DFT results

| crystal | symmetry | method | bulk modulus B [GPa] |
|---|---|---|---|
| ScHOSe | #11 | SevenNet-0 (machine-learned potential) | 82 |
| Cr4Mg2CAs | #164 | PBEsol | 133 |